DFT results

- Fe4Si3Ti [P4/mmm], Sn substituting for Si (site 1 of 3), 1-in-12 replacement: PET-OMat-S (machine-learned potential) substitution energy E_sub 2.82 eV
- CsNaSe [P4/nmm], Hg substituting for Na, 1-in-8 replacement: r2SCAN+D3(BJ)-ATM substitution energy E_sub 2.22 eV
- Au4BiPd3 [I4/mmm], Ag substituting for Pd (next to 8 Au and 4 Pd), 1-in-15 replacement: MACE-MPA-0 (machine-learned potential) substitution energy E_sub 0.05 eV
- Si7Sn [I-42m], As substituting for Sn, 1-in-4 replacement: DFT (r2SCAN) substitution energy E_sub 0.09 eV
- AsCd4ISe2 [I-42m], Te substituting for Se, 1-in-8 replacement: DFT (r2SCAN) substitution energy E_sub 0.38 eV
- Be2Cl3I [Cm], Ga substituting for Be, 1-in-12 replacement: r2SCAN+rVV10 substitution energy E_sub 2.32 eV
- Te4Zr5 [I4/m], Lu substituting for Zr (7-fold site), 1-in-15 replacement: DFT (r2SCAN) substitution energy E_sub -0.13 eV
- NbS6Te2W3 [P3m1], N substituting for S (site 2 of 6), 1-in-18 replacement: MACE-MPA-0 (machine-learned potential) (remark: doubtful: it includes the strain energy of another functional's geometry) substitution energy E_sub 1.84 eV
- CoGaLiTa [F-43m], Nb substituting for Ta, 1-in-8 replacement: MS-PBEl (remark: doubtful: it includes the strain energy of another functional's geometry) substitution energy E_sub -0.14 eV
- Cs4F3H [Pm-3m], O substituting for F, 1-in-12 replacement: r2SCAN+D4 substitution energy E_sub 4.09 eV
- tetragonal Pt2Si, Sb substituting for Pt, 1-in-16 replacement: DFT (PBEsol) substitution energy E_sub 3.45 eV
- PtTa2Se6, W substituting for Ta in a sheet, 1 in 6: DFT (PBEsol) substitution energy E_sub 1.47 eV
- L10 IrV [P4/mmm], Zn substituting for Ir, 1-in-16 replacement: DFT (r2SCAN) substitution energy E_sub 0.70 eV
- Al2CNb3 [P4132], Pb substituting for Nb, 1-in-24 replacement: N12 (remark: doubtful: it includes the strain energy of another functional's geometry) substitution energy E_sub 4.80 eV
- AgMgPdSr [R3m], Cu substituting for Pd, 1-in-8 replacement: DFT (PBEsol) substitution energy E_sub 1.12 eV
- CuGeIrS4 [Imma], Al substituting for Ge, 1-in-4 replacement: DFT (LDA) (remark: doubtful: it includes the strain energy of another functional's geometry) substitution energy E_sub -1.32 eV
- In2Pt [Fm-3m], Pd substituting for In, 1-in-16 replacement: PET-OMat-S (machine-learned potential) substitution energy E_sub 0.62 eV
- HfPdSn [P63mc], Mo substituting for Hf, 1-in-12 replacement: MACE-MPA-0 (machine-learned potential) substitution energy E_sub 2.59 eV
- MnTe2 [P-3m1], Al substituting for Mn, 1-in-9 replacement: DFT (r2SCAN) (remark: doubtful: it includes the strain energy of another functional's geometry) substitution energy E_sub 0.37 eV
- C5Zr6 [C2/m], Ge substituting for C (site 1 of 3), 1-in-15 replacement: PET-MAD-S 1.6 (machine-learned potential) substitution energy E_sub 2.57 eV
- CoFe6Ge [R-3m], Al substituting for Fe (next to 3 Co, 10 Fe and 1 Ge), 1-in-24 replacement: DFT (PBEsol) substitution energy E_sub -0.69 eV
- α-As2Te3, Y substituting for Te (site 3 of 3), 1-in-18 replacement: PET-MAD-S 1.6+D3(BJ) (machine-learned potential) substitution energy E_sub -2.48 eV
- cubic antiperovskite Ca3GeO [Pm-3m], Cl substituting for O, 1 in 8: DFT (PBEsol) (remark: doubtful: two programs disagree under PBEsol) substitution energy E_sub 4.77 eV
- NbSb4V [Cm], Hf substituting for Nb, 1-in-6 replacement: r2SCAN+SOC (remark: doubtful: it includes the strain energy of another functional's geometry) substitution energy E_sub -0.27 eV
- InSiTe3 [P-31m], Bi substituting for In, 1-in-6 replacement: r2SCAN+rVV10 substitution energy E_sub 0.50 eV
- CdCl3K [Imma], O substituting for Cl (4-fold site), 1-in-18 replacement: MACE-MPA-0 (machine-learned potential) substitution energy E_sub 1.57 eV
- AgBS2 [R3c], As substituting for S (4-fold site), 1-in-12 replacement: DFT (LDA) (remark: doubtful: it includes the strain energy of another functional's geometry) substitution energy E_sub 2.26 eV
- D019 Co3W [P63/mmc], Si substituting for Co, 1-in-18 replacement: optPBE-vdW (remark: doubtful: it includes the strain energy of another functional's geometry) substitution energy E_sub -0.17 eV
- HfCo2NiSi5 [P3m1], Sn substituting for Si (site 5 of 5), 1 in 20: AM05 (remark: doubtful: it includes the strain energy of another functional's geometry) substitution energy E_sub 1.12 eV
- cubic CdF3Rb, In substituting for Cd, 1-in-7 replacement: vdW-DF3-opt2 (remark: doubtful: it includes the strain energy of another functional's geometry) substitution energy E_sub 0.29 eV
- Fe3ScTi2 [P4/mmm], Ta substituting for Ti, 1-in-8 replacement: PET-OMAD-S (machine-learned potential) substitution energy E_sub 0.05 eV
- rhombohedral BaBiO3, Re substituting for Bi (site 1 of 2), 1-in-6 replacement: hybrid DFT (HSE06) (remark: doubtful) substitution energy E_sub -3.96 eV